According to DFT-r2SCAN, Ag at the Σ9 (221)[1-10] symmetric tilt grain boundary in bcc Mo (most stable site, one solute atom per 0.89 nm²) has a d_min(Ag-Mo) at the Ag solute of 2.59 Å, a QTAIM charge of the Ag solute of -0.77 e and an atomic volume of the Ag solute (Voronoi) of 16.9 Å3.